{"formula": "Si0.5Ge0.5(100)-(2×1), with one Cl on each dimer atom", "case": "recoil ejection of Cl from the surface, kick 25° from the outward normal at a random open azimuth to the Cl atom, which has 1 Cl-Ge bond to the surface and is outermost, 1.22 nm² cell at 0 K, one trajectory after a recoil of 4.577 eV", "xc": "r2SCAN molecular dynamics", "rise of the Cl (at 12.35 fs) [Å]": 0.53, "rise of the Cl (at 27.36 fs) [Å]": 1.06, "rise of the Cl (at 45.75 fs) [Å]": 1.54, "rise of the Cl (at 72.04 fs) [Å]": 2.03, "rise of the Cl (at 102.73 fs) [Å]": 2.50, "rise of the Cl (at 142.47 fs) [Å]": 3.04}
{"formula": "Cl/Cu(110) at a coverage of 2.8 atoms/nm²", "case": "recoil ejection of Cl from the surface, one trajectory with 4.061 eV imparted along the outward normal to the topmost atom, Cl, held to the surface by 2 Cl-Cu bonds, 0.72 nm² surface cell at 0 K", "xc": "r2SCAN molecular dynamics", "rise of the Cl (at 13 fs) [Å]": 0.59, "rise of the Cl (at 24.46 fs) [Å]": 1.03, "rise of the Cl (at 41.22 fs) [Å]": 1.56, "rise of the Cl (at 62.52 fs) [Å]": 2.09, "rise of the Cl (at 84.13 fs) [Å]": 2.52, "rise of the Cl (at 115.39 fs) [Å]": 3.05}
{"formula": "2×1 reconstructed (100) face of silicon with one OH and one hydrogen per dimer in a same-side arrangement along the row, after 3.4 OH groups per square nanometer are swapped for chlorine", "case": "recoil ejection of Cl from the surface, outermost Cl atom with 1 Cl-Si bond to the surface, 5.035 eV recoil along the outward surface normal, 1.18 nm² cell, 0 K, single trajectory", "xc": "r2SCAN molecular dynamics", "rise of the Cl (at 10.18 fs) [Å]": 0.51, "rise of the Cl (at 22.53 fs) [Å]": 1.04, "rise of the Cl (at 37.93 fs) [Å]": 1.57, "rise of the Cl (at 55.53 fs) [Å]": 2.03, "rise of the Cl (at 79.73 fs) [Å]": 2.52, "rise of the Cl (at 108.33 fs) [Å]": 3.00}
{"formula": "Ge(100)-(2×1), with one Cl on each dimer atom", "case": "recoil ejection of Cl from the surface, kick along the outward normal to the Cl atom, which has 1 Cl-Ge bond to the surface and is outermost, 1.28 nm² cell at 0 K, one trajectory after a recoil of 4.043 eV", "xc": "r2SCAN molecular dynamics", "rise of the Cl (at 13.19 fs) [Å]": 0.58, "rise of the Cl (at 25.24 fs) [Å]": 1.02, "rise of the Cl (at 43.66 fs) [Å]": 1.54, "rise of the Cl (at 68.14 fs) [Å]": 2.05, "rise of the Cl (at 99.4 fs) [Å]": 2.55}